Calculated properties

compound; symmetry; method; density of states N(E) averaged over approximately EF ± 0.2 eV [states/eV per atom]; G_Hill [GPa]; Young's modulus (Voigt–Reuss–Hill average) [GPa]; C11 [GPa]; C12 [GPa]; C13 [GPa]
SrCa4Mg; P4/mmm; hybrid DFT (HSE06); 0.804; 9.80; 24.74; 29.87; 8.58; 15.12